Heusler InAu<sub>2</sub>Y by WC => density of states within about 0.2 eV of the Fermi level 0.426 states/eV per atom, mean Fermi velocity 8.312 10⁵ m/s
Si2GeO6 (C222), -2.4% biaxial strain in the (001) plane, other dimensions held by PBEsol => mean distance to the nearest neighbour 1.615 Å, shortest distance from Ge to its first shell of neighbours 1.716 Å, longest distance from Ge to its first shell of neighbours 1.716 Å
Sn4GeSi7 (Pm), -2% biaxial strain in the (001) plane by GFN1-xTB (tight binding) => volume 24.5 Å³/atom
Ca3CTe (Pm-3m), -1.5% uniaxial strain along [001] by RPBE => lowest optical phonon at the zone centre (negative if imaginary) 50.90 cm⁻¹
FeMn<sub>2</sub>Cs<sub>5</sub>O<sub>6</sub> (I-42d) by PBE+U => formation energy -1.60 eV/atom
AlYO<sub>3</sub> (R32), at 2 GPa by PBEsol => calculated smallest direct gap 4.278 eV
Fe<sub>2</sub>CeDySi<sub>2</sub> (P4mm), -0.5% biaxial strain in the (001) plane by PBEsol => strain normal to the (001) plane 0.378 %
NiPtPdFe (Pmmm) by PET-OMat-S (machine-learned potential) (remark: without LO-TO splitting) => highest zone-center phonon 224 cm-1